First-principles data

compound, space group, functional, magnetic moment [μB per atom]
PdN₆O₁₄, P2₁/c, r2SCAN+rVV10, 0.00